non-crystalline In–Ga–Zn oxide with [In]:[Ga]:[Zn] = 3:1:1, O atom (bonded to 4 In; 2.98 Å from the defect) at interstitial H (charge -1; as a hydroxyl; nearest metals Zn at 2.5 Å, In at 2.6 Å, In at 2.6 Å, Ga at 2.6 Å and In at 2.9 Å)
functional: r2SCAN
remark: not checked against measurements; a learned potential made the glass; metals trap two of the electrons, and in HSE06 such forms are almost never as stable as charge +1; includes a lasting rearrangement of the glass; without the cell's charged background, about 0.2 eV higher per unit of positive charge; with the core hole its sign may differ
initial-state O 1s binding-energy shift (relative to its element's mean in the defect-free film): 0.56 eV
initial-state O 1s binding-energy shift (relative to the same atom without the defect): 0.05 eV

non-crystalline In–Ga–Zn oxide with [In]:[Ga]:[Zn] = 1:4:1, O atom (neighbours Ga at 1.88 Å (which has 3 O), Zn at 1.92 Å (4 O), In at 2.09 Å (5 O); 2.92 Å from the defect) at an O vacancy (charge 0; the missing O was bonded to 3 Ga and 1 Zn; nearest metals Ga at 1.4 Å, Ga at 1.8 Å, Ga at 2.4 Å, Zn at 2.5 Å and Ga at 3.7 Å)
functional: LAK on r2SCAN geometries
remark: such values missed their lab check; a learned potential made the glass
quadrupole coupling C_Q of ¹⁷O: 4.88 MHz
field-gradient asymmetry η: 0.48

the aqueous oxidation of the Si-Si bond of SiH-Si at a corner of a ten-atom cage cut from silicon and capped with H, as on a (111) face (a cluster model of silicon) by H2O2 with F⁻, 3 further explicit waters, etchant at 1 mol/L, its parts already together, multistep oxidation
functional: r2SCAN-D4/SMD//B3LYP-D4
remark: this method missed its lab check
Gibbs energy of the reactant complex relative to the separated reactants (25 °C): 27.4 kJ/mol
Gibbs energy of the first transition state relative to the separated reactants (Si-O forms and 2 H transfers, 25 °C): 73.1 kJ/mol
Gibbs energy of the intermediate relative to the separated reactants (with the bond whole, 25 °C): 63.9 kJ/mol
Gibbs energy of the second transition state relative to the separated reactants (Si-O forms, Si-Si breaks, O-O breaks and 4 H transfers, 25 °C): 63.9 kJ/mol
Gibbs energy of the product complex relative to the separated reactants (25 °C): -420.6 kJ/mol

[Bi(NH₂OH)(H₂O)₇]³⁺(aq) + NH₂OH(aq) ⇌ [Bi(NH₂OH)₂(H₂O)₆]³⁺(aq) + H₂O, ligand, in any protonation state: hydroxylamine
functional: ωB97M-V/SMD//B3LYP-D4 with 12 explicit outer waters plus a DLPNO-CCSD(T) correction found without them
remark: the same calculation in ωB97M-V/SMD missed its lab check; the method's mean absolute error on like measurements is 2.3 log units
log10 of the binding constant at 25 °C: 3.3

non-crystalline In–Ga–Zn oxide with [In]:[Ga]:[Zn] = 3:2:1, O atom (bonded to 2 In and 2 Zn; 3.79 Å from the defect) at an O vacancy (charge 0; the missing O was bonded to 2 In, 1 Ga and 1 Zn; nearest metals Ga at 1.5 Å, In at 2.1 Å, In at 2.6 Å, Zn at 2.9 Å and Zn at 3.0 Å)
functional: LAK on r2SCAN geometries
remark: such values missed their lab check; a learned potential made the glass
quadrupole coupling C_Q of ¹⁷O: 2.54 MHz

one Zr atom on free-standing monolayer 1H-WS2 with O in place of one S of the upper face
functional: RPBE on r2SCAN+rVV10 geometries
remark: the same calculation in r2SCAN+rVV10 missed its lab check; a lower state that displaces an atom of the sheet isn't counted
binding energy (at its deepest site, against the free atom, positive if bound): 2.72 eV
energy relative to an adatom on the pristine sheet (at its deepest site): -0.96 eV

hydroxylated hexagonal La2O3(0001), with 10.0 OH per nm², O atom (bonded to C, and to 2 La of the surface) of intact adsorbed acetic acid, coverage 0.83 per nm²
functional: r2SCAN ΔSCF on r2SCAN+rVV10 geometries
remark: its lab check passed, but had no case like this; one of several forms of this termination; the surface is metastable, as it has a lower form; the substrate's O line converged slowly; at best metastable, as a reacted form is lower; a bond of the surface opens; a little less sure, as it converged slowly
core-level O 1s binding-energy shift (relative to the substrate's own line): 2.18 eV
final-state (screening) part of the O 1s shift (relative to the substrate's own line): 1.34 eV

amorphous In-Ga-Zn oxide (In:Ga:Zn = 1:3:2), Ga atom (neighbours O at 1.86, 1.88 and 1.92 Å; H at 1.57 Å; nearest metal Zn at 2.85 Å; 1.57 Å from the defect) at an O vacancy holding two H (charge 0; as two H on metals; the missing O was bonded to 2 Ga and 2 Zn; nearest metals Zn at 1.9 Å, Ga at 2.0 Å, Ga at 2.1 Å, Zn at 2.4 Å and Zn at 3.4 Å)
functional: r2SCAN ΔSCF
remark: not checked against measurements; a learned potential made the glass
core-level Ga 2p binding-energy shift (relative to its element's mean in the defect-free film): 0.15 eV

polar orthorhombic (Pca21) HfO2 with La on 6.25% of the cation sites and Ta on 6.25% of the cation sites, clamped to the polar phase's (001) plane at 0% biaxial strain, in its own lowest orientation, one quasi-random Hf28La2Ta2O64 cell
functional: r2SCAN+rVV10
effective coordination number of O: 3.3
mean bond length of O: 2.131 Å

wurtzite ZnO, point defect Ru_Zn, in the q = +2 charge state
functional: r2SCAN
on-site force constant of Ru (softest direction): 19.8 eV/Å²
on-site force constant of Ru (intermediate direction): 38.4 eV/Å²
on-site force constant of Ru (stiffest direction): 38.4 eV/Å²

4H-SiC (P6₃mc), nearest-neighbor S_C–Nᵢ pair, at the h site of C, total magnetic moment 0 μ_B for q = +1 and 1 μ_B for q = 0, metastable configuration for q = 0
functional: r2SCAN
remark: one charge is never the lowest (negative U); from an extrapolated curve; such values missed their lab check
relaxation energy (charge 0, from the geometry of charge +1): 0.40 eV
Huang Rhys factor (charge 0, from the geometry of charge +1): 8.1

bare β-Si3N4(0001), reaction Ti(NMe2)3* → Ti(NMe2)2* + NMe2* (further dissociation; following Ti(NMe2)4 → Ti(NMe2)3* + NMe2*; the grafted Ti is bonded to three N of the surface), 1.50 nm² cell
functional: r2SCAN+rVV10
remark: not checked against measurements; the saddle may be that of another motion
activation barrier (from the start of the path): 0.65 eV
reverse barrier: 0.01 eV